crystal & space group & theory & magnetic moment per atom [μB per atom] \\
\hline
ordered TiTe$_{1.5}$S$_{1.5}$ & Pm & r2SCAN+rVV10 & 0.0 \\